Simulation summary

According to vdW-DF-cx, Sc5Co4Ni (space group P4/mmm) (+2.4% uniaxial deformation along [100]) has a density of states within about 0.2 eV of the Fermi level of 0.540 states/eV per atom, a spin polarisation near the Fermi level of 28.79 % and a largest spin moment on one atom of 0.431 μB.

At the r2SCAN+SOC level, Ti2Ru3AgAl2 (space group I-4m2) shows a density of states within about 0.2 eV of the Fermi level of 0.373 states/eV per atom.

According to LAK, WPt2 (space group Immm) (at 4 GPa) has a density of states within about 0.2 eV of the Fermi level of 0.528 states/eV per atom and a mean Fermi velocity of 5.865 10⁵ m/s.

According to optB88-vdW, YZrAs (space group P4/nmm) has a density of states within about 0.2 eV of the Fermi level of 0.895 states/eV per atom.

According to MS-B86bl, LaAg4 (space group I4/mmm) has a density of states within about 0.2 eV of the Fermi level of 0.417 states/eV per atom.

At the r2SCAN+SOC level, RbCO3 (space group R-3c) (-1.2% biaxial strain parallel to (11-20)) (remark: doubtful: the average over energy may be far from the value at the Fermi level itself, and can even change the other way) shows a density of states within about 0.2 eV of the Fermi level of 1.103 states/eV per atom.

At the r2SCAN+SOC level, TiFe4Pd (space group F-43m) (lattice fixed to that of ZrFe4Pd) (remark: doubtful) shows a density of states within about 0.2 eV of the Fermi level of 0.784 states/eV per atom, a largest spin moment on one atom of 2.743 μB and a largest orbital moment on one atom, in size of 0.050 μB.

At the MS-B86bl level, Ru3Al5 (space group P4mm) shows a density of states within about 0.2 eV of the Fermi level of 0.573 states/eV per atom.

According to BEEF-vdW, Y3SbTe2 (space group Immm) has a density of states within about 0.2 eV of the Fermi level of 0.505 states/eV per atom.

At the HSE06 hybrid DFT level, PtAuGa (space group P63/mmc) (lattice fixed to that of PtNiGa) shows a density of states within about 0.2 eV of the Fermi level of 0.267 states/eV per atom.

At the HSE06 hybrid DFT level, Hf3NbC2N2 (space group Cmmm) shows a density of states within about 0.2 eV of the Fermi level of 0.245 states/eV per atom.

According to DFT-LDA, CdO (space group Fm-3m) has a density of states within about 0.2 eV of the Fermi level of 0.211 states/eV per atom and a mean Fermi velocity of 2.370 10⁵ m/s.